With HSE06@PBE, we obtain for Li4SiGeO6 in Cm a computed minimum vertical band gap of 6.413 eV. With PET-OMat-S (machine-learned potential), we obtain for the (0001) phenacite-type trigermanium tetranitride surface (7.7-Å-thick slab) a surface energy σ of 1.95 J/m2.